| crystal | space group | method | result |
|---|---|---|---|
| SnCuYSeS2 | Cmcm | DFT (r2SCAN) | hole eff. mass (a direction) 0.91 m_0; hole effective mass along the b axis 0.96 m_0; m*_h,∥c 4.2 m_0 |
| BaBiCr2O8 | C2/m | DFT (r2SCAN) | Curie temperature T_C 109 K; magnetic transition temperature from mean-field theory (MFT) 141 K; Weiss temperature 141 K; bandwidth of the spin-wave dispersion 201 meV |
| BiMg2O6P | Pnma | DFT (r2SCAN) | bulk modulus K 99 GPa |
| MoTi3Sr4O12 | C2/m | r²SCAN+U | hole effective mass perpendicular to the ab plane 2.5 m_0; hole effective mass along the b axis 2.6 m_0; hole eff. mass (a direction) 3.6 m_0 |
| LaRb2F6 | P-62m | DFT (r2SCAN) | lightness (L*) 15; color coordinate a* -2; CIELAB b* -7; chroma in the CIE L*a*b* colour space 7 |
| GaVHfN | P-3m1 | DFT (r2SCAN) | mean Hf Bader volume 13.6 Å³; mean V Bader volume 9.9 Å³; mean Ga Bader volume 20.5 Å³; mean N Bader volume 10.9 Å³ |
| half-Heusler NiMgSb | F-43m | DFT (r2SCAN) | mean interband ε″ (800–2500 nm) 4.2 |
| Mn3MoV2B4 | Amm2 | DFT (r2SCAN) | bulk modulus K 229 GPa |
| BiSrRbCl6 | P-31c | r²SCAN+rVV10 | abs(C_Q) for Sr 15.6 MHz; highest Sr NQR frequency 2.59 MHz; EFG V_zz (Bi) 1.44 ×10²¹ V/m²; quadrupole asymmetry parameter for bismuth 0.00; abs(C_Q) for Bi 14.7 MHz; highest Bi NQR frequency 2.45 MHz |
| Hf4O | Fdd2 | DFT (r2SCAN) | mean Hf Bader volume 20.4 Å³; mean O Bader volume 9.8 Å³ |
| RhRuCaAs2 | I-4m2 | DFT (r2SCAN) | mean Ca Bader volume 14.1 Å³; mean Ru Bader volume 18.3 Å³; mean Rh Bader volume 18.4 Å³; mean As Bader volume 20.9 Å³ |
| Zn4Pt5Mo | P4/mmm | DFT (r2SCAN) | modulus of elasticity in shear 84.5 GPa; modulus of elasticity 224 GPa; Poisson's ratio 0.32; theoretical density 15.4 g/cm3; K 211 GPa; A^U 0.61 |
| Cm2Rh3Cu | R-3m | DFT (r2SCAN) | Bader basin volume averaged over Cm sites 18.7 Å³; mean Rh Bader volume 18.2 Å³; mean Cu Bader volume 13.1 Å³ |
| TlCdGeBr5 | C2/c | r²SCAN+rVV10 | formation energy from the elements -0.78 eV/atom |
| Pb3CoZr5 | P63/mcm | DFT (r2SCAN) | average volume per atom 21.9 A^3/atom |
| Ga8Pd4Ca | I4/mmm | DFT (r2SCAN) | bulk modulus K 110 GPa |